We ran HISS on an N vacancy with added H and F near the interface of Si3N4 on the polar faces of GaN (1.4 Å into the GaN from interface 1, the Ga face, (0001), of GaN against Si3N4) (remark: one site in one model; not checked against measurements) and found that its passivation ΔE referenced to molecular H2 and F2, midgap Fermi level of GaN, negative if exothermic is -4.55 eV and its passivation reaction energy (negative if exothermic) from HF (Fermi level at mid-gap of GaN) is -1.51 eV.
When a V_O + H + F complex near the a-SiO2/a-InGaZnO4 interface (1.2 Å from interface 2 on the amorphous InGaZnO4 side) is calculated with HSE06 hybrid DFT (remark: one site in one model; includes a wider rearrangement of the stack; a lower structure may be missing; not checked against measurements), the reaction energy of passivation referenced to H2 and F2 molecules (exothermic < 0), Fermi level at amorphous InGaZnO4 mid-gap is -5.25 eV and the ΔEr of passivation by HF incorporation (ΔEr < 0 exothermic), EF = midgap of a-InGaZnO4 is -2.34 eV.